* trigonal Ge5Si3 (No. 156), +1% biaxial strain in the (0001) plane: PBE lattice constant a 4.025 Å, lattice constant c 13.04 Å, density 4.059 g/cm³, mean distance to the nearest neighbour 2.448 Å, shortest distance from Ge to its first shell of neighbours 2.428 Å, longest distance from Ge to its first shell of neighbours 2.488 Å
* CoAg2Cu (P2/m), -1.6% biaxial strain in the (010) plane: optB88-vdW density of states within about 0.2 eV of the Fermi level 0.919 states/eV per atom, mean Fermi velocity 2.862 10⁵ m/s, spin polarisation near the Fermi level -67.90 %, largest spin moment on one atom 1.448 μB
* tetragonal MoO5Zr (No. 107): LDA (remark: doubtful) hole mass (harmonic mean over directions) 1.474 m_e
* orthorhombic O2Sn (No. 20): PBE density 3.546 g/cm³, mean distance to the nearest neighbour 1.951 Å, lattice constant a 5.743 Å, lattice constant b 10.05 Å, lattice constant c 9.786 Å, mean distance from the Sn site to its 4 nearest neighbours 1.960 Å; vs observed: O2Sn (tetragonal, hexagonal or orthorhombic): density = 6.95 g/cm³